First-principles data

Q: What does ωB97X-D3(BJ) give for gaseous Zr(OEt)2⁻ (doublet, anion of: diethoxozirconium)?
A: The Zr-O distance (center to ligand) is 1.981 Å and the O-Zr-O angle is 179 degrees.

Task: estimate the harmonic transition-state theory on optB88-vdW//rev-vdW-DF2 result for the elementary step W(C₂H₄)Br* + * → W(C₂H₄)* + Br* on W(110) (remark: the same calculation in rev-vdW-DF2 missed its lab check on barriers).
Answer: log10 of the forward rate constant in s⁻¹ (200 °C) 7.1, log10 of the forward rate constant in s⁻¹ (300 °C) 8.1, log10 of the forward rate constant in s⁻¹ (400 °C) 8.7 and log10 of the backward rate constant in s⁻¹ (300 °C, per site at unit coverages) 11.4

Q: What does r2SCAN+rVV10 give for single Li atom on freestanding 1H-MoS₂ monolayer with one S vacancy in the top S layer (as adsorbed, incident from above)?
A: The Bader charge of Li is 0.91 e, the Hirshfeld moment of Li is 0.01 μB, the net spin moment is 1 μB, the shortest Li-S distance is 2.61 Å and the shortest Li-Mo distance is 2.94 Å.

Q: What does r2SCAN+rVV10 give for the 8-formula-unit SrTiO₃ perovskite supercell with 2 Sn substituted for Ti (one quasi-random cell, stress-free, space group Cmc21, pseudocubic axes a ≤ b ≤ c) (remark: not checked against measurements; the cell is polar, so this may be a frozen ferroelectric's response; its symmetry isn't settled; omits the quantum motion that keeps real SrTiO3 non-polar; includes local shifts around the defects)?
A: The ionic polarization from formal charges is 9.9 μC/cm².

Task: estimate the ωB97M-V//ωB97X-D3(BJ) result for gaseous SnCl4(SMe2) (name: tetrachloro(dimethyl sulfide)tin) (remark: not checked against measurements).
Answer: vertical ionization energy 10.03 eV, adiabatic ionization energy (the cation is in loosely held pieces) 8.67 eV, vertical electron affinity 1.06 eV, adiabatic electron affinity 2.29 eV and anion vertical detachment energy 3.26 eV

Task: estimate the r2SCAN+rVV10 result for a pseudomorphic Re film on Nb(110) (coverage of 1 monolayer).
Answer: work function 4.64 eV, shortest distance from the first layer to substrate Nb 2.59 Å, Bader charge per atom of the first layer -0.50 e, magnitude of the top layer's Hirshfeld spin moment per atom 0.00 μB and top layer's d-band centre relative to the Fermi level -0.56 eV

Q: What does r2SCAN+rVV10 give for the band of the antisymmetric deformation of CH3 bonded to Si (6 modes per cell) at the reacting site after the step Si-H* + SiMe3(NMe2) → Si-SiMe3* + HNMe2 on 4H-SiC(0001):H (1 H per top Si) (computational cell 1.0 nm² in area) (remark: not checked against measurements; the product may have lower forms)?
A: The infrared intensity (per cell, field normal to the surface) is 3.7 km/mol.

Task: estimate the RPBE-D3//r2SCAN+rVV10 result for SiH3(NEt2) adsorbed on fluorinated monoclinic HfO2(-111), with 18.3 F per nm² (coverage 0.76 per nm², intact) (remark: not checked against measurements; the surface is metastable, as it has a lower form; a bond of the surface opens).
Answer: adsorption energy (negative if bound) -0.67 eV

Task: estimate the RPBE//rev-vdW-DF2 result for AlH₃F* → AlH₃* + F* on the Al-terminated Al₃Ti(110) surface.
Answer: activation barrier from the adsorbed reactant 0.28 eV

Task: estimate the PBE0-D3(BJ)//ωB97X-D3(BJ) result for gaseous furan.
Answer: vertical ionization energy 8.89 eV and adiabatic ionization energy 8.65 eV

Task: estimate the HSE06 on r2SCAN geometries result for an O atom (bonded to 2 In, 1 Ga and 1 Zn; 3.76 Å from the defect) at interstitial H (charge +1; as a hydroxyl; nearest metals Zn at 2.3 Å, In at 2.3 Å, Zn at 2.4 Å, Ga at 2.7 Å and Zn at 3.0 Å) in amorphous In-Ga-Zn-O (In:Ga:Zn = 2:1:3) (remark: such values missed their lab check; a learned potential made the glass).
Answer: quadrupole coupling C_Q of ¹⁷O 3.17 MHz

Task: estimate the r2SCAN-D4//ωB97X-D3(BJ) result for the gas-phase reaction Hf(CH3)2Cp2 + Si(OH)2(OSiH3)2 → Hf(OSi(OH)(OSiH3)2)(CH3)Cp2 + CH4 (second reactant: a molecular model of a geminal silanol; surface modeled: silica) (remark: not checked against measurements).
Answer: reaction enthalpy at 298 K -207.6 kJ/mol

Q: What does rev-vdW-DF2 give for substitutional I at the Ru site 1.3 Å below the Al-terminated RuAl(100) surface (remark: this method missed its lab check on pure metals; metastable, as the impurity lies over 1 eV lower away from the site)?
A: The substitution energy (I taken from gaseous HI minus ½ H2, Ru returned to solid Ru) is 4.50 eV and the segregation energy (from the like site 4.3 Å deep, negative if this site is favored) is 0.83 eV.

Q: What does PBEsol give for the band of the rock of SiH2 bonded to Ge and Si (mixed with the motion of the slab's own bonds; one mode per cell) at the reacting site before the step SiH2* → SiH* + H* (bridging neighbouring atoms of two dimers in one row (Si and Ge)) on otherwise adsorbate-free Si(001)(2×1) (computational cell 2.4 nm² in area)?
A: The harmonic wavenumber is 384 cm-1.

Task: estimate the PBE0-D3(BJ)//ωB97X-D3(BJ) result for gaseous ZnMe(CH2tBu) (name: methyl(neopentyl)zinc) (remark: not checked against measurements).
Answer: adiabatic ionization energy 8.10 eV

Task: estimate the r2SCAN result for nitrogen-site arsenic (As_N) in YAl₃N₄ (Cm) (ordered-alloy cell, site 2a, Al coordination number 4, mean interatomic distance to these Al atoms 2.02 Å).
Answer: Bader charge of the As atom (defect charge +3) -0.64 e, Bader charge of the As atom (defect charge +2) -1.10 e, Bader charge of the As atom (defect charge +1) -1.80 e and Bader charge of the As atom (defect charge 0) -2.22 e

Task: estimate the transition-state theory on r2SCAN+rVV10 result for the reaction O-H* + Ru(tmm)(CO)3 → O-Ru(CO)3(tmm·H)* (Ru(tmm)(CO)3 = tricarbonyl(trimethylenemethane)ruthenium) at a full inhibitor layer of 1,2,4-triazole (bound by triazole + OH* → C2H2N3* + H2O; 3.4 per nm²), less one molecule per cell, on amorphous SiO₂ with 4.1 OH per 100 Å² of surface (1.45 nm² periodic slab, gas held at 10 Pa) (remark: not checked against measurements; one patch of a glass that a learned potential made; the product can fall back, so it assumes a further step that takes 1 s; the slab has a lower form; with estimated vibrations).
Answer: log10 of the net rate per site in s⁻¹, ignoring competing reactions (150 °C) -11.5, log10 of the net rate per site in s⁻¹, ignoring competing reactions (250 °C) -11.7 and log10 of the net rate per site in s⁻¹, ignoring competing reactions (350 °C) -12.1

Task: estimate the LAK with a full core hole on r2SCAN geometries result for an O atom (of a hydroxyl; neighbours Ga at 1.95 Å (which has 4 O), In at 2.24 Å (6 O), In at 2.57 Å (5 O); H at 0.969 Å; 0.97 Å from the defect) at interstitial H (charge +1; as a hydroxyl; nearest metals Ga at 2.5 Å, In at 2.6 Å, In at 2.8 Å, Zn at 2.8 Å and Ga at 2.8 Å) in amorphous InGaZnO₄ (a-InGaZnO₄) (spectrum broadened by 1 eV, photon energies calibrated using the experimental ZnO peak) (remark: not checked against measurements; a learned potential made the glass).
Answer: peak cross-section of the O K-edge absorption (1st of 3 peaks) 1.72 Mb, peak cross-section of the O K-edge absorption (2nd of 3 peaks) 1.02 Mb and peak cross-section of the O K-edge absorption (3rd of 3 peaks) 0.46 Mb

Task: estimate the rev-vdW-DF2//r2SCAN+rVV10 result for the reaction HfCp(OMe)3 → Hf(C5H5)(OMe)2* + OMe* (HfCp(OMe)3 = (cyclopentadienyl)trimethoxohafnium) on pristine (100) surface of TiN (1.16 nm² of surface per supercell) (remark: r2SCAN+rVV10 missed its lab check on barriers; crowded by its periodic images).
Answer: activation barrier (from the adsorbed state) 1.33 eV and transition-state energy (relative to the separated reactants) -1.55 eV

Q: What does CCSD(T) with measured sublimation enthalpies give for the reaction Ru(C2H5)Cp(CO)2(g) + 8 O2(g) → Ru(s) + 9 CO2(g) + 5 H2(g)?
A: The reaction enthalpy at 298 K is -34.50 eV.

Q: What does transition-state theory on optB88-vdW//r2SCAN+rVV10 give for MoO2Cl2 adsorbed on a full inhibitor layer of acetic acid (bound by AcOH + OH* → C2H3O2* + H2O; 3.4 per nm²) on amorphous WO₃ with an OH density of 4.1 nm⁻², as a model of native W oxide (1.46 nm² of surface per supercell) (remark: not checked against measurements; one patch of a glass that a learned potential made; with estimated vibrations)?
A: The Arrhenius activation energy of molecular desorption (400 °C) is 0.91 eV, the log10 of the rate constant of molecular desorption in s⁻¹ (250 °C) is 9.1, the log10 of the rate constant of molecular desorption in s⁻¹ (400 °C) is 11.1 and the log10 of the rate constant of molecular desorption in s⁻¹ (550 °C) is 12.3.

Task: estimate the optB88-vdW//r2SCAN+rVV10 result for the reaction [C5H7O2]* + WF6 → F* + [C5H7O2]WF5 at a full inhibitor layer of acetylacetone (enol) (bound by Hacac + NH2* → C5H7O2* + NH3; 3.4 per nm²), less one molecule per cell, on amorphous Si3N4 with 4.3 NH2 and 4.3 NH per nm² (1.16 nm² cell) (remark: not checked against measurements; its edge-sharing tetrahedra may be unusually reactive; one patch of a glass that a learned potential made; the slab has a lower form).
Answer: reaction energy (from the separated reactants to the adsorbed products) -0.12 eV and reaction energy (from the separated reactants to the separated products) 0.02 eV

Task: estimate the rev-vdW-DF2 result for Ni in place of one Si atom 2.6 Å below the Si-terminated MnP-type RhSi(011) surface (axes b < a < c).
Answer: height of Ni above the clean surface's top atoms -2.48 Å, displacement of Ni from the lattice site 0.23 Å, distance from Ni to the nearest Si 2.42 Å, distance from Ni to the nearest Rh 2.47 Å, Bader charge of Ni -0.05 e and largest displacement of a host atom 0.31 Å

Task: estimate the ωB97M(2) with measured sublimation enthalpies result for the reaction MoHCp(CO)3(g) + 1/2 (CH3)2NNH2(g) → Mo(s) + CpH(g) + 1/4 CH2CHCCH(g) + 1/2 CH3NCH2(g) + 3/2 CO2(g) + 1/2 HCN(g) (remark: the same calculation in ωB97M-V missed its lab check).
Answer: reaction enthalpy at 298 K 0.54 eV

Task: estimate the transition-state theory on ωB97M-V//PBE0-D3(BJ) result for the gas-phase reaction Si2Cl6 + H2O → SiCl3(OH) + SiHCl3 (remark: not checked against measurements; the barrier from the reactants' complex may be much higher).
Answer: log10 of the rate per molecule in s⁻¹ under 100 Pa of the co-reactant (200 °C) -13.1, log10 of the rate per molecule in s⁻¹ under 100 Pa of the co-reactant (300 °C) -10.2 and log10 of the rate per molecule in s⁻¹ under 100 Pa of the co-reactant (400 °C) -8.2

Q: What does HSE06 give for a Ga dangling bond (backed by three N) with added H near the interface of SiO2 on GaN(1-100) (0.6 Å into the GaN from interface 1) (remark: one site in one model; the passivant doesn't stay bonded at the defect; the defect moves or rebonds away from this site; this method missed its lab check)?
A: The isotropic Ga-69 hyperfine coupling of the atom with the most spin (charge state +1) is 3949.9 MHz.

Task: estimate the PBE0-D3(BJ) result for the gas-phase reaction CuEt → CuH + C2H4 (remark: not checked against measurements).
Answer: activation enthalpy at 298 K (one step) 175.3 kJ/mol and activation entropy at 298 K and 1 bar (one step) -11 J/(mol K)

Q: What does unimolecular rate theory on CCSD(T)//PBE0-D3(BJ) give for gaseous Ti(CH3)Cl3 (10 Pa in 100 Pa N₂) (remark: the same calculation in ωB97M-V missed its lab check on main-group rates)?
A: The log10 of an upper bound on the total one-step unimolecular decomposition rate in s⁻¹ (100 °C) is -13.6, the log10 of an upper bound on the total one-step unimolecular decomposition rate in s⁻¹ (200 °C) is -7.2, the log10 of an upper bound on the total one-step unimolecular decomposition rate in s⁻¹ (300 °C) is -3.2, the log10 of an upper bound on the total one-step unimolecular decomposition rate in s⁻¹ (400 °C) is -0.7 and the temperature at which an upper bound on the total one-step unimolecular decomposition rate reaches 0.01 s⁻¹ is 345 °C.

Q: What does r2SCAN on r2SCAN+rVV10 geometries give for Y_Hf at the 180° domain wall on (010) in polar orthorhombic HfO₂ (space group Pca2_1) (wall without tetragonal-mode reversal or polar-layer shift, moving with O kept inside its cation tetrahedron, one q = -1 defect per 53 Å² of wall, located at (0, 0, 0) in the non-polar parent cell) (remark: not checked against measurements; a well on the path isn't counted; uncorrected for its images' field, which can attract the wall)?
A: The highest overall climb for the wall to pass the defect (easier direction) is 0.425 eV and the highest overall climb for the wall to pass the defect (harder direction) is 0.448 eV.

Task: estimate the HSE06+D3(BJ)//r2SCAN+rVV10 result for Rh_2 cluster supported on a MoTe₂ monolayer (lowest-lying isomer found, unreacted with the support) (remark: the same calculation in r2SCAN+rVV10 missed its lab check; an atom lies within the surface; a much lower form may have been missed).
Answer: binding energy per atom against isolated adatoms (positive if bound) 0.70 eV, energy to detach one atom as an isolated adatom 1.40 eV and binding energy per atom against free atoms (positive if bound) 3.58 eV

Task: estimate the ωB97M-V without VV10//ωB97X-D3(BJ) result for gaseous InMe3(PH3) (name: trimethyl(phosphine)indium).
Answer: dipole moment 3.07 D

Q: What does ωB97M-V//ωB97X-D3(BJ) give for gaseous MoBr(CO)2 (name: bromodicarbonylmolybdenum) (remark: a ground state's spin is unsure)?
A: The Mo 4d share of the orbital emptied by vertical ionization is 52 %, the O 2p share of the orbital emptied by vertical ionization is 18 %, the C 2p share of the orbital emptied by vertical ionization is 15 %, the Br 4p share of the orbital emptied by vertical ionization is 7 %, the Mo 5s share of the orbital emptied by vertical ionization is 5 % and the root-mean-square radius of the orbital emptied by vertical ionization is 1.9 Å.